{"formula": "monoclinic Cd₂ZnTe₃ (cadmium zinc telluride)", "sg": "Cc, no. 9", "xc": "r2SCAN+rVV10", "atomic volume [Å3/atom]": 32.3}